Calculated properties

BiSbTe<sub>3</sub> (No. 71) by PBEsol+D3(BJ) -> density of states N(E) averaged over approximately E<sub>F</sub> ± 0.4 eV 0.663 states/eV per atom
NbMoS<sub>4</sub> (No. 8), substitutional tantalum on the niobium site, with 25% tantalum by GGA-PBEsol (remark: doubtful) -> density of states N(E) averaged over approximately E<sub>F</sub> ± 0.4 eV 0.425 states/eV per atom
ordered HfSi<sub>0.5</sub>Ge<sub>0.5</sub> (No. 47) by SCAN -> density of states N(E) averaged over approximately E<sub>F</sub> ± 0.4 eV 0.428 states/eV per atom
Hf<sub>2</sub>ZrCN<sub>2</sub> (No. 156), substitutional titanium on the hafnium site (next to 3 C and 3 N), substituted fraction x = 1/8 by r2SCAN+SOC -> density of states N(E) averaged over approximately E<sub>F</sub> ± 0.4 eV 0.281 states/eV per atom
Ta4Nb2CN5 (Pm) by r²SCAN -> density of states N(E) averaged over approximately E<sub>F</sub> ± 0.4 eV 0.132 states/eV per atom
ordered AuGa<sub>1.75</sub>Al<sub>0.25</sub> (No. 38) by AM05 -> density of states N(E) averaged over approximately E<sub>F</sub> ± 0.4 eV 0.283 states/eV per atom
TaTiNb<sub>2</sub>C<sub>2</sub> (No. 156), substitutional tungsten on the titanium site (site 1 of 2), with 16.7% tungsten by r2SCAN+rVV10 -> density of states N(E) averaged over approximately E<sub>F</sub> ± 0.4 eV 0.451 states/eV per atom
W2GeSi3 (Aem2), Al substituting for Si (next to 5 Si and 5 W), 16.7% Al by r2SCAN+rVV10 -> density of states N(E) averaged over approximately E<sub>F</sub> ± 0.4 eV 0.226 states/eV per atom
TiNiSi<sub>2</sub> (No. 25) by RPBE -> density of states N(E) averaged over approximately E<sub>F</sub> ± 0.4 eV 0.527 states/eV per atom
Fe<sub>7</sub>NiB<sub>4</sub> (No. 38) by r²SCAN -> density of states N(E) averaged over approximately E<sub>F</sub> ± 0.4 eV 0.470 states/eV per atom, electron spin polarization in an energy window around E<sub>F</sub> -39.03 %, highest spin magnetic moment among all atomic sites 2.523 Bohr magnetons
fluorite-type Al2Cu (Fm-3m) by vdW-DF-C09 -> density of states N(E) averaged over approximately E<sub>F</sub> ± 0.4 eV 0.276 states/eV per atom
platinum (Pt) by r²SCAN -> density of states N(E) averaged over approximately E<sub>F</sub> ± 0.4 eV 1.501 states/eV per atom
ordered Au<sub>3</sub>Sn<sub>0.5</sub>Ge<sub>0.5</sub> (No. 25), substitutional antimony on the tin site, substituted fraction x = 1/4 by GGA-PBEsol -> density of states N(E) averaged over approximately E<sub>F</sub> ± 0.4 eV 0.297 states/eV per atom
HfTiS<sub>2</sub>Se<sub>2</sub> (No. 10), substitutional arsenic on the selenium site, with 12.5% arsenic by r²SCAN -> density of states N(E) averaged over approximately E<sub>F</sub> ± 0.4 eV 0.199 states/eV per atom
Zr<sub>3</sub>Cu<sub>2</sub>Zn (No. 227) by GGA-PBE -> density of states N(E) averaged over approximately E<sub>F</sub> ± 0.4 eV 0.994 states/eV per atom
ThCr2Si2-type KNi<sub>2</sub>Se<sub>2</sub>, neutral nickel vacancy, 25-site supercell by DFT-LDA -> density of states N(E) averaged over approximately E<sub>F</sub> ± 0.4 eV 1.114 states/eV per atom